Simulation summary

Ir₂Mg₂Sr [I4/mmm] by r2SCAN => density of states at the Fermi level 0.17 per eV per atom
Ga₂PtRhLa [P4/nmm] by r2SCAN => volume 19.2 Å3/atom